Calculations on cubic Sr2Si (Fm-3m) (+1.6% biaxial strain in the (001) plane) with PBEsol on HSE06 bands with spin–orbit coupling yield a one-third of the trace of the electron mobility tensor at 300 K of 68.65 cm²/(V s), a μ$_{n}$ (∥ strain plane, avg., 300 K) of 68.56 cm²/(V s), a μ$_{n}$ (300 K, normal to strain plane) of 68.84 cm²/(V s), a 300 K hole mobility μ$_{p}$, avg. over crystal directions of 17.24 cm²/(V s), an average hole mobility in the strained plane at 300 K of 17.12 cm²/(V s) and a μ$_{p}$ normal to the strained plane at 300 K of 17.49 cm²/(V s).
With PBEsol on HSE06 bands with spin–orbit coupling, we obtain for zinc-blende magnesium telluride (+0.8% biaxial strain in the (001) plane) a one-third of the trace of the electron mobility tensor at 300 K of 429.7 cm²/(V s), a μ$_{n}$ (∥ strain plane, avg., 300 K) of 430.7 cm²/(V s), a μ$_{n}$ (300 K, normal to strain plane) of 427.9 cm²/(V s), a 300 K hole mobility μ$_{p}$, avg. over crystal directions of 33.36 cm²/(V s), an average hole mobility in the strained plane at 300 K of 31.17 cm²/(V s) and a μ$_{p}$ normal to the strained plane at 300 K of 37.76 cm²/(V s).
Calculations on Ga$_{2}$AlN$_{3}$ (Imm2, no. 44) with PBEsol on HSE06 bands with spin–orbit coupling yield a one-third of the trace of the electron mobility tensor at 300 K of 1222 cm²/(V s), a μ$_{n}$ (∥ strain plane, avg., 300 K) of 1228 cm²/(V s), a μ$_{n}$ (300 K, normal to strain plane) of 1209 cm²/(V s), a 300 K hole mobility μ$_{p}$, avg. over crystal directions of 69.35 cm²/(V s), an average hole mobility in the strained plane at 300 K of 74.72 cm²/(V s) and a μ$_{p}$ normal to the strained plane at 300 K of 58.61 cm²/(V s).
As measured, unstrained BeTe (zincblende, F-43m) has a hole mobility of 20 cm²/(V s) (298 K). With PBEsol on HSE06 bands with spin–orbit coupling, we obtain for beryllium telluride (BeTe) (F-43m, no. 216) (+1.5% uniaxial strain along [001]) a one-third of the trace of the electron mobility tensor at 300 K of 383.3 cm²/(V s), a longitudinal electron mobility (parallel to stress, 300 K) of 526.0 cm²/(V s), an average electron mobility perpendicular to the stress at 300 K of 311.9 cm²/(V s), a 300 K hole mobility μ$_{p}$, avg. over crystal directions of 596.3 cm²/(V s), a hole mobility along the stress direction at 300 K of 543.9 cm²/(V s) and a mean hole mobility transverse to the applied stress at 300 K of 622.5 cm²/(V s).